Computed values

PBEsol run on tetragonal LaCu2F8 (I422, no. 97), neutral Xe(i), pure-element reservoirs, 33-atom supercell finished: E_f = 1.3 eV
r²SCAN+rVV10 run on tetragonal Sc3RuAg2 (P4/mmm, no. 123), neutral V(Sc) (14-fold site), pure-element reservoirs, 24-atom supercell finished: E_f = 2.0 eV
PBEsol run on hexagonal SrPd2In (P63/mmc, no. 194), neutral V(Sr), pure-element reservoirs, 32-atom supercell (remark: doubtful) finished: E_f = 3.6 eV
PBEsol run on monoclinic Cu2SnS2Se (Cm, no. 8), neutral Sn(Se), pure-element reservoirs, 36-atom supercell finished: E_f = 0.8 eV
rSCAN run on SrAuAl4Ge2 (R-3m), neutral Sr vacancy, 32-atom cell, from the pure elements (remark: doubtful: it includes the strain energy of another functional's geometry) finished: E_f = 3.4 eV
r2SCAN run on triclinic ordered Ga0.7Al0.3 (P-1, no. 2), neutral V(Ga) (site 1 of 4), Ga-rich environment, 30 atoms per supercell finished: E_f = -0.2 eV
r2SCAN run on tetragonal Ca2NiZn7 (P-4m2, no. 115), neutral V(Zn) (site 1 of 5), pure-element reservoirs, 30-atom supercell (remark: doubtful) finished: E_f = 0.5 eV
PET-OMat-S (machine-learned potential) run on MgPb2Se3 (P-3m1), neutral Mg vacancy, 48-atom cell, from the pure elements finished: E_f = 2.9 eV
r2SCAN run on monoclinic Y4SiPTe2 (P2/m, no. 10), neutral C(i), pure-element reservoirs, 32-atom supercell finished: E_f = 1.8 eV
r2SCAN run on trigonal ordered Ga0.75Al0.25As0.125Sb0.875 (P3m1, no. 156), neutral As(Al) (site 1 of 2), pure-element reservoirs, 48-atom supercell finished: E_f = 1.7 eV
MS1 run on rhombohedral scandium fluoride (R-3c, no. 167), neutral V(Sc), F-rich environment, 32 atoms per supercell (remark: doubtful: it includes the strain energy of another functional's geometry) finished: E_f = 3.2 eV
r2SCAN run on hexagonal Hf10In3Sb3 (P-62m, no. 189), neutral C(i), pure-element reservoirs, 32-atom supercell finished: E_f = -2.8 eV
MACE-MPA-0+D3(BJ) (machine-learned potential) run on Bi2Sb4SeTe8 (P3m1), neutral Bi-on-Sb antisite (site 2 of 4), 45-atom cell, from the pure elements finished: E_f = -0.3 eV
rVV10 run on triclinic HfZr2NbTe8 (P-1, no. 2), neutral V(Te) (site 2 of 4), pure-element reservoirs, 24-atom supercell finished: E_f = 2.6 eV
HSE06 run on Mo2V2S3Te5 (P3m1), neutral S vacancy (site 2 of 3), 36-atom cell, from the pure elements (remark: doubtful: it includes the strain energy of another functional's geometry) finished: E_f = 0.3 eV
HSE06 run on Ga3AlP2Sb2 (Cmm2), neutral Ga vacancy (site 1 of 2), 32-atom cell, from the pure elements (remark: doubtful: it includes the strain energy of another functional's geometry) finished: E_f = 3.1 eV
LDA run on rhombohedral In3Al3PAs5 (R3, no. 146), neutral Al(i), pure-element reservoirs, 24-atom supercell (remark: doubtful: it includes the strain energy of another functional's geometry) finished: E_f = 2.0 eV
r2SCAN run on monoclinic Ca3Ag7Zn2 (C2/m, no. 12), neutral V(Zn), pure-element reservoirs, 36-atom supercell (remark: doubtful) finished: E_f = 0.6 eV
LDA run on triclinic ordered In0.5Ga0.5Se0.875Te0.125 (P1, no. 1), neutral V(Ga) (site 2 of 4), pure-element reservoirs, 32-atom supercell (remark: doubtful: it includes the strain energy of another functional's geometry) finished: E_f = 2.2 eV
PBEsol run on PtTa2Se6, neutral Ta vacancy in a sheet, 27-atom cell, from the pure elements finished: E_f = 5.1 eV
LDA run on hexagonal ordered NbS0.5Se1.5 (P-6m2, no. 187), neutral N(i), pure-element reservoirs, 36-atom supercell (remark: doubtful: it includes the strain energy of another functional's geometry) finished: E_f = 0.0 eV
r²SCAN+SOC run on trigonal TaW3SSe7 (P3m1, no. 156), neutral Ta(W) (site 1 of 3), pure-element reservoirs, 36-atom supercell (remark: doubtful: it includes the strain energy of another functional's geometry) finished: E_f = -0.9 eV
PBEsol run on trigonal Mg3Zn8Sn (P3m1, no. 156), neutral V(Zn) (site 3 of 4), pure-element reservoirs, 36-atom supercell (remark: doubtful) finished: E_f = 0.7 eV
PET-OMAD-S (machine-learned potential) run on La2RhAu3Zn4 (P-4m2), neutral Zn-on-Au antisite (4-fold site), 30-atom cell, from the pure elements finished: E_f = 0.6 eV